{"formula": "TcAs4", "sg": "No. 9", "xc": "r2SCAN meta-GGA", "magnetic moment per atom [μ_B/atom]": 0.00}
{"formula": "Co2CuAl3", "sg": "No. 123", "xc": "r2SCAN meta-GGA", "magnetic moment per atom [μ_B/atom]": 0.00}
{"formula": "ZrTaOs", "sg": "No. 74", "xc": "r2SCAN meta-GGA", "magnetic moment per atom [μ_B/atom]": 0.00}
{"formula": "GaAlBN3", "sg": "Pmm2", "xc": "r2SCAN meta-GGA", "magnetic moment per atom [μ_B/atom]": 0.00}
{"formula": "K4BN2Cl", "sg": "No. 4", "xc": "r2SCAN meta-GGA", "magnetic moment per atom [μ_B/atom]": 0.00}
{"formula": "Co2NbMoS6", "sg": "No. 166", "xc": "r²SCAN+rVV10", "remark": "the magnetic order is undecided", "magnetic moment per atom [μ_B/atom]": 0.01}
{"formula": "TiTaN3", "sg": "No. 194", "xc": "r2SCAN meta-GGA", "magnetic moment per atom [μ_B/atom]": 0.00}
{"formula": "Nb2Cr4C3", "sg": "No. 129", "xc": "r2SCAN meta-GGA", "remark": "the magnetic order is undecided", "magnetic moment per atom [μ_B/atom]": 0.00}
{"formula": "SrAgNbO4", "sg": "P-6c2", "xc": "r2SCAN meta-GGA", "magnetic moment per atom [μ_B/atom]": 0.00}
{"formula": "FeRh3Bi12", "sg": "R-3", "xc": "r²SCAN+rVV10", "magnetic moment per atom [μ_B/atom]": 0.00}
{"formula": "TiTcO4", "sg": "No. 1", "xc": "r²SCAN+U", "magnetic moment per atom [μ_B/atom]": 0.00}
{"formula": "ZnMoS4", "sg": "No. 82", "xc": "r2SCAN meta-GGA", "magnetic moment per atom [μ_B/atom]": 0.00}
{"formula": "AuTaO4", "sg": "No. 15", "xc": "r²SCAN+rVV10", "magnetic moment per atom [μ_B/atom]": 0.00}
{"formula": "Y2CoTi2N5", "sg": "C2/c", "xc": "r2SCAN meta-GGA", "magnetic moment per atom [μ_B/atom]": 0.00}
{"formula": "BaCu4N2", "sg": "R-3m", "xc": "r2SCAN meta-GGA", "magnetic moment per atom [μ_B/atom]": 0.00}
{"formula": "Co5Al", "sg": "P-62m", "xc": "r2SCAN meta-GGA", "magnetic moment per atom [μ_B/atom]": 1.41}